DFT results

When monolayer MoSe2 on monolayer WSe2 in the antiparallel AbA BaB configuration (sites lettered from the bottom, anions in capitals, strained to a common lattice, doped by two symmetric gates, carriers at 300 K, atoms held fixed, steps are vacuum above minus below, each extrapolated to the plane midway between the outermost atoms) is calculated with rev-vdW-DF2 with spin-orbit coupling (remark: the same calculation in r2SCAN+rVV10 missed its lab check), the electrostatic potential difference across the stack at a hole concentration of 3×10¹³ cm⁻² is -176.2 mV, the electrostatic potential difference across the stack at a hole concentration of 1×10¹³ cm⁻² is -107.7 mV, the electrostatic potential difference across the stack at a hole concentration of 0.3×10¹³ cm⁻² is -62.0 mV, the potential step at zero carrier density is -40.3 mV, the Δφ (0.3×10¹³ electrons/cm²) is -46.5 mV and the Δφ (1×10¹³ electrons/cm²) is -59.8 mV.
We ran r2SCAN+rVV10 on the MoSSe/MoSSe bilayer (AbA BcB, bottom layer S-Mo-Se, top layer Se-Mo-S, both read upward) (sites lettered from the bottom, anions in capitals, doped by two symmetric gates, carriers at 300 K, atoms held fixed, steps are vacuum above minus below, each extrapolated to the plane midway between the outermost atoms) (remark: this method missed its lab check) and found that its electrostatic potential difference across the stack at a hole concentration of 3×10¹³ cm⁻² is -16.2 mV, its electrostatic potential difference across the stack at a hole concentration of 1×10¹³ cm⁻² is -26.8 mV, its electrostatic potential difference across the stack at a hole concentration of 0.3×10¹³ cm⁻² is -32.9 mV, its potential step at zero carrier density is -36.2 mV, its Δφ (0.3×10¹³ electrons/cm²) is -31.3 mV and its Δφ (1×10¹³ electrons/cm²) is -23.3 mV.